Simulation summary

BiGaSnTe (R3m), neutral Bi monovacancy, 28 atoms per supercell; vdW-DF-cx; density of states within about 0.4 eV of the Fermi level 0.199 states/eV per atom
Ba<sub>6</sub>SSe<sub>5</sub> (C2/m); HSE; calculated widest gap near the Fermi level 2.887 eV; calculated gap between filled and empty levels 2.887 eV